Formula; Symmetry; Functional; Volume [Å³/atom]
NbMo₂C₂N; Amm2; DFT-r2SCAN; 11
ordered In₀.₅Al₀.₅Se; Pnma; DFT-r2SCAN; 28
W5AlN6; P3m1; AM05; 11
Ba₂AlTaO₆ (barium aluminum tantalate); Fm-3m; rSCAN; 13